LAK run on RbY2TlSe4 (P-6m2), -1% biaxial strain parallel to (11-20) (remark: doubtful) finished: mean electron mass = 0.76 m_e